Simulation summary

Calculations on Al6As2P3Sb (#115) with DFT-PBEsol yield a bulk modulus B_0 of 75 GPa.